Calculated properties

Crystal	Space group	Method	Result
Ni₂TiTcO₆	#148	HSE06 hybrid DFT	band gap by HSE06 3.39 eV
LiFeCr2O8	P-4	r2SCAN+U	density 2.05 g/cm³